First-principles data

Within PET-OMAD-S (machine-learned potential), a neutral V_Sb center (site 1 of 3) in Al2SbBi in No. 6 (relative to the pure elements, supercell of 24 atoms) is found to have an energy of formation of 3.07 eV.
A neutral H_i center in barium titanium oxide (BaTiO3) in No. 6 (relative to the pure elements, supercell of 30 atoms) was studied in PBE (remark: doubtful: it includes the strain energy of another functional's geometry), where its energy of formation equals 1.13 eV.
Within WC, a neutral Ge vacancy (site 6 of 6) in SnSiGe2 in Pm (24-atom cell, from the pure elements) (remark: doubtful: it includes the strain energy of another functional's geometry) is found to have an energy of formation of 1.28 eV.
Within PBEsol, a neutral In vacancy in Sc2InN3 in C2/m (36-atom cell, from the pure elements) is found to have an energy of formation of 4.73 eV.
Within r2SCAN, a neutral Vac_V center in NbVC (niobium vanadium carbide) in No. 156 (relative to the pure elements, supercell of 27 atoms) is found to have an energy of formation of 4.56 eV.
Within LDA, a neutral Mg vacancy in MgZn3O4 in P3m1 (32-atom cell, from the pure elements) is found to have an energy of formation of 8.72 eV.
A neutral Hf vacancy in HfTiVN3 in P3m1 (24-atom cell, from the pure elements) was studied in PET-MAD-S 1.6 (machine-learned potential), where its energy of formation equals 2.40 eV.
A neutral Ta_i center in Li2BaTa2O7 (lithium barium tantalum oxide) in No. 139 (relative to the pure elements, supercell of 24 atoms) was studied in rSCAN (remark: doubtful: it includes the strain energy of another functional's geometry), where its energy of formation equals 3.08 eV.
A neutral Se vacancy in Cd2SSe in R3m (28-atom cell, from the pure elements) was studied in MACE-MPA-0 (machine-learned potential), where its energy of formation equals 2.43 eV.
Within PET-OMat-S (machine-learned potential), a neutral Zn vacancy in ZnCr2Se4 in Fd-3m (28-atom cell, from the pure elements) is found to have an energy of formation of 1.58 eV.
A neutral Zr vacancy in ZrTi3O8 in Cmmm (48-atom cell, from the pure elements) was studied in PBE (remark: doubtful: it includes the strain energy of another functional's geometry), where its energy of formation equals 14.76 eV.
A neutral V_S center (site 2 of 6) in InSb3S6 in No. 8 (relative to the pure elements, supercell of 30 atoms) was studied in PET-MAD-S 1.6+D3(BJ) (machine-learned potential), where its energy of formation equals 1.63 eV.
A neutral V_Si center (site 3 of 7) in GeSi7 in No. 160 (32-atom cell, Si-rich growth conditions) was studied in PBEsol, where its energy of formation equals 2.42 eV.
A neutral Mo_S center (site 1 of 3) in TaMoS3Se in No. 156 (relative to the pure elements, supercell of 24 atoms) was studied in PET-OMat-S (machine-learned potential) (remark: doubtful: it includes the strain energy of another functional's geometry), where its energy of formation equals 4.57 eV.
Within PBEsol, a neutral V_C center (next to 4 Ta and 2 Zr) in ZrTa4C5 (zirconium tantalum carbide) in No. 87 (relative to the pure elements, supercell of 30 atoms) is found to have an energy of formation of 0.61 eV.
A neutral Zr vacancy in Ce2ZrS6 in P-3m1 (36-atom cell, from the pure elements) was studied in PBEsol, where its energy of formation equals 5.91 eV.
A neutral V_Ge center in SnGeSiN4 in No. 11 (relative to the pure elements, supercell of 28 atoms) was studied in LDA, where its energy of formation equals 10.01 eV.
Within PBEsol, a neutral Sn-on-Ge antisite in Sn2GeSi5 in Amm2 (32-atom cell, from the pure elements) is found to have an energy of formation of 0.48 eV.
A neutral V_O center (site 1 of 4) in YScSi2O7 in No. 5 (relative to the pure elements, supercell of 33 atoms) was studied in MACE-MPA-0+D3(BJ) (machine-learned potential), where its energy of formation equals 6.48 eV.
A neutral V_Hf center in HfSnO4 (hafnium tin oxide) in No. 65 (relative to the pure elements, supercell of 24 atoms) was studied in PET-OMat-S (machine-learned potential), where its energy of formation equals 16.99 eV.
Within PET-OMat-S (machine-learned potential), a neutral V_P center (site 4 of 6) in Ga2AlP3 (gallium aluminum phosphide) in No. 156 (relative to the pure elements, supercell of 36 atoms) is found to have an energy of formation of 3.09 eV.
A neutral Mo vacancy in Zr2NbMoN4 in Pmm2 (32-atom cell, from the pure elements) was studied in PBEsol (remark: doubtful: it includes the strain energy of another functional's geometry), where its energy of formation equals 0.68 eV.
A neutral V_In center (site 2 of 3) in In3Ga2As5 (indium gallium arsenide) in No. 8 (relative to the pure elements, supercell of 30 atoms) was studied in PBEsol, where its energy of formation equals 2.78 eV.
Within revPBE+D3, a neutral V_S center (site 2 of 3) in 6H-zinc(II) sulfide (36-atom cell, Zn-rich growth conditions) (remark: doubtful: it includes the strain energy of another functional's geometry) is found to have an energy of formation of 2.29 eV.
A neutral V_Al center (site 2 of 6) in Al6N5P in No. 8 (relative to the pure elements, supercell of 36 atoms) was studied in PET-OMat-S (machine-learned potential), where its energy of formation equals 1.70 eV.
A neutral V_Te center (next to 2 Bi and 1 Sb) in a sheet of BiSbTe3 (relative to the pure elements, supercell of 20 atoms) was studied in LDA (remark: doubtful: it includes the strain energy of another functional's geometry), where its energy of formation equals 1.33 eV.
A neutral V_C center in cubic niobium(IV) carbide (54-atom cell, C-rich growth conditions) was studied in r2SCAN (remark: doubtful), where its energy of formation equals 0.21 eV.
Within PBEsol, a neutral V_Si center (site 2 of 3) in TaSi3C4 in No. 156 (relative to the pure elements, supercell of 32 atoms) is found to have an energy of formation of 5.32 eV.
Within r2SCAN, a neutral C_Si center (site 2 of 3) in V2Si3C5 in No. 156 (relative to the pure elements, supercell of 40 atoms) (remark: doubtful: it includes the strain energy of another functional's geometry) is found to have an energy of formation of 4.24 eV.
A neutral Mg vacancy in MgCuO2 in I41/amd (32-atom cell, from the pure elements) was studied in LDA, where its energy of formation equals 6.74 eV.
Within PBEsol, a neutral V_Se center (site 6 of 6) in CdHgSe2 (cadmium mercury selenide) in No. 1 (relative to the pure elements, supercell of 24 atoms) is found to have an energy of formation of 2.04 eV.
Within LDA, a neutral Cu_i center in elemental selenium (Se) in No. 152 (relative to the pure elements, supercell of 27 atoms) is found to have an energy of formation of 1.27 eV.